First-principles data

Compound	Space group	Case	Theory	Remark	Result
Sn2PtCo2Pd	P3m1	-	HLE17	-	net moment 0.49 μB per atom
Ni3Ge	Fm-3m	-	LDA	-	density of states within about 0.2 eV of the Fermi level 0.649 states/eV per atom; mean Fermi velocity 4.708 10⁵ m/s
TiFe2Al	P4/mmm	-0.75% biaxial strain in the (100) plane	vdW-DF2	without LO-TO splitting	top optical phonon 350 cm⁻¹
AlO	P41212	-	DSH	-	calculated band gap 5.15 eV
VNbS4	C2/m	-	r2SCAN+D3(BJ)	-	net moment 0.31 μB per atom
NiCuAl2	P4/mmm	+1% biaxial strain in the (001) plane	HSE06	-	density of states within about 0.2 eV of the Fermi level 0.172 states/eV per atom; mean Fermi velocity 13.22 10⁵ m/s; energy relative to the unstrained cell 1.340 meV/atom; mean in-plane stress, positive in tension 2.381 GPa
Mo3VS8	P-6m2	at 3 GPa	SOGGA11	-	net moment 0.03 μB per atom
ordered LaTa0.5Nb0.5N2O	Pm	-	MACE-MPA-0 (machine-learned potential)	-	lowest optical phonon at the zone centre (negative if imaginary) 70.92 cm⁻¹
ordered Cs0.5K0.5ZnP	P-3m1	on the lattice of CsKZn2As2	PBEsol+D3	-	calculated band gap 0.69 eV
Ba3SeO6	R-3	-	WC	-	energy of formation -2.20 eV per atom
Al4Ti5	P63/mcm	-	r2SCAN	-	calculated band gap 0.00 eV
Sn4ReTa3W4	Amm2	-	PBEsol	-	density of states within about 0.4 eV of the Fermi level 0.555 states/eV per atom